Calculated properties

crystal & space group & case & method & remark & E_f [eV] \\
\hline
monoclinic ordered In0.8Al0.2P0.8Sb0.2 & No. 8 & neutral Al_i defect, 30-atom cell, from the pure elements & LDA & doubtful: it includes the strain energy of another functional's geometry & 1.91 \\
tetragonal Ca2Pd3AgAs4 & No. 115 & neutral Ag_i defect, 40-atom cell, from the pure elements & PET-OMat-S (machine-learned potential) & - & 1.66 \\
NbPd2Al & P4/mmm & neutral Nb-on-Al antisite, 32-atom cell, from the pure elements & r2SCAN & - & 2.68 \\
rhombohedral LaNiAl4Ge2 & No. 166 & neutral v_La defect, 32-atom cell, from the pure elements & r2SCAN & - & 4.24 \\
hexagonal ZrRh3Ge2 & No. 194 & neutral v_Rh defect (11-fold site), 36-atom cell, from the pure elements & PBEsol & - & 2.25 \\
tetragonal RhCo5Pt2 & No. 139 & neutral v_Pt defect, 32-atom cell, from the pure elements & r2SCAN & doubtful: it includes the strain energy of another functional's geometry & 1.81 \\
monoclinic Ti5Pt3Ni2Ge5 & No. 5 & neutral v_Ti defect (site 3 of 3), 30-atom cell, from the pure elements & r2SCAN & - & 4.35 \\
tetragonal RhCu & No. 141 & neutral Cu_Rh defect, 32-atom cell, Cu-rich & PET-MAD-S 1.6 (machine-learned potential) & - & 0.07 \\
triclinic In4Ga2As5Sb & No. 1 & neutral v_In defect (site 1 of 4), 24-atom cell, from the pure elements & r2SCAN & doubtful & 3.59 \\
In8PAs3Sb4 & Pm & neutral As-on-Sb antisite (site 4 of 4), 32-atom cell, from the pure elements & PET-OMAD-S (machine-learned potential) & - & -0.25 \\
rhombohedral CsTlBr2 & No. 166 & neutral Tl_i defect, 28-atom cell, from the pure elements & HSE06 & doubtful: it includes the strain energy of another functional's geometry & 1.67 \\
monoclinic GaAl3N3P & No. 8 & neutral v_N defect (site 6 of 6), 32-atom cell, from the pure elements & PBEsol & - & 4.59 \\
monoclinic CdSnZn2O4 & No. 6 & neutral v_Zn defect (site 1 of 2), 32-atom cell, from the pure elements & r2SCAN+D3(BJ) & doubtful: a label or description may not fit the structure that was computed & 3.91 \\
orthorhombic AsS & No. 19 & neutral As_i defect, 32-atom cell, As-rich & r2SCAN+D3(BJ) & doubtful: it includes the strain energy of another functional's geometry & 0.88 \\
rhombohedral NbWS4 & No. 160 & neutral W_Nb defect (site 2 of 2), 36-atom cell, from the pure elements & r2SCAN+D3(BJ) & - & 0.73 \\
rhombohedral La2PbI2 & No. 166 & neutral I_Pb defect, 35-atom cell, from the pure elements & PET-OMat-S+D3(BJ) (machine-learned potential) & - & -1.83 \\
triclinic Ag3AsO4 & No. 2 & neutral Ag_i defect, 32-atom cell, from the pure elements & r2SCAN & - & 1.19 \\
monoclinic SrPd2Zn & No. 12 & neutral Pd_Sr defect (20-fold site), 36-atom cell, from the pure elements & PET-OMAD-S (machine-learned potential) & - & 1.81 \\
monoclinic La4CoSnBi & No. 11 & neutral v_La defect (next to 2 Bi, 1 Co, 4 La and 3 Sn), 28-atom cell, from the pure elements & HSE06 & doubtful: it includes the strain energy of another functional's geometry & 3.27 \\
tetragonal Zr2CoAl8 & No. 123 & neutral v_Al defect (site 3 of 3), 33-atom cell, from the pure elements & PBEsol & - & 1.98 \\
cubic HfRhPdSn & No. 216 & neutral Sn_Rh defect, 32-atom cell, from the pure elements & r2SCAN & - & 2.93 \\
hexagonal CaMg14Zr & No. 187 & neutral Ca_Mg defect (next to 2 Ca and 10 Mg), 32-atom cell, from the pure elements & PBEsol & - & 0.37 \\
monoclinic Y3Cu7Zn2 & No. 12 & neutral v_Y defect (16-fold site), 36-atom cell, from the pure elements & MACE-MPA-0 (machine-learned potential) & - & 1.45 \\
tetragonal LiAg3Br4 & No. 121 & neutral v_Ag defect (site 2 of 2), 32-atom cell, from the pure elements & WC & doubtful: it includes the strain energy of another functional's geometry & 0.84 \\